Simulation summary

With DFT (PBEsol), we obtain for RbNaLi2O2 in Pmn2_1, orthorhombic a hole effective mass (harmonic mean over directions) of 1.804 m0, a Hill-averaged shear modulus G_H of 15.91 GPa, a Hill-averaged Young's modulus of 39.64 GPa, a max. Γ phonon freq. (computed cell) of 726.0 cm-1, a VRH Poisson's ratio of 0.245 and a polycrystalline longitudinal sound velocity of 4.164 km/s.
Calculations on the (101) face of β-PdZn in P4/mmm, tetragonal (17.7 Å slab) with r2SCAN meta-GGA (remark: doubtful: it includes the strain energy of another functional's geometry) yield a surface energy γ of 1.37 J/m².
Calculations on Cs2Cd2I5Br in I4/mmm, tetragonal with HSE06 hybrid DFT (remark: doubtful: it includes the strain energy of another functional's geometry) yield an enthalpy of mixing ΔH_mix from the Pm-3m end members CsCdBr3 and CsCdI3 of 5.507 meV/atom.
Calculations on MgZnCd2F8 in Immm, orthorhombic with GLLB-SC yield a m_e* of 0.56 m0.
With r2SCAN meta-GGA, we obtain for the (110) surface of rock-salt HfC in Fm-3m (9.8 Å film) an electronic density of states near the Fermi level (within about 0.2 eV) of 0.281 states/eV per atom.
With HSEsol, we obtain for CrPtTe2 in P-3m1, trigonal a theoretical E_g of 0.00 eV.
With PET-OMAD-S (machine-learned potential), we obtain for the (010) face of LiBC5 in Amm2, orthorhombic (3.8 Å slab) a surface energy γ of 3.71 J/m².
Calculations on Mg4AsBr5 in P-62m, hexagonal with DFT (PBEsol) yield a formation enthalpy of -1.26 eV per atom.